Calculated properties

H/Si(110) at a coverage of one H on every top-layer Si atom, etch step (*Si)(*SiH)SiF2 + HF(g) + NH3(g) → (*SiH)SiF3 + *SiH + NH3(g) (HF breaking the Si-Si back bond, with NH3 as the proton's relay; once the site has reacted with 1 HF), 1.25 nm² slab model
functional: transition-state theory on HSE06-D3(BJ)//r2SCAN+rVV10 with a ωB97M-V cluster correction
remark: r2SCAN+rVV10 missed its lab check on barriers
log10 of the rate constant of crossing the barrier in s⁻¹ (from an intermediate, 25 °C): 10.5
log10 of the rate constant of crossing the barrier in s⁻¹ (from an intermediate, 250 °C): 11.4
log10 of the rate constant of crossing the barrier in s⁻¹ (from an intermediate, 600 °C): 11.9